{"compound": "ABC-type thermal ALD of Ir on Ir(111) (A = Ir(acac)3, B = O2, C = NH3)", "system": "doses: 10 Pa for 2 s then 100 Pa for 10 s then 100 Pa for 10 s, with 5 s purges, acac: acetylacetonate", "method": "a mean-field microkinetic model on rev-vdW-DF2 (worse than guessing on published processes)", "remark": "this model missed its lab check; the model has no sink for the precursor's carbon, so any that stays limits growth; no sign that the precursor is stable; rests on which adsorbates are assumed to crowd each other; the precursor may go on decomposing, so the real window may end far lower; the film may be impure; near this end, the outcome rests on a by-product's vapour pressure, which is very unsure", "upper edge of the ALD window within the scanned range of 50 to 400 °C [°C]": 325}
{"compound": "ruthenium thermal ALD on the Ru(0001) surface by alternating Ru3(CO)12 and O2 pulses", "system": "doses: 10 Pa for 2 s then 100 Pa for 10 s, with 5 s purges", "method": "a mean-field microkinetic model on r²SCAN+rVV10//rev-vdW-DF2 (worse than guessing on published processes)", "remark": "this model missed its lab check; the model has no sink for the precursor's carbon, so any that stays limits growth; no sign that the precursor is stable", "upper edge of the ALD window within the scanned range of 50 to 400 °C [°C]": 125}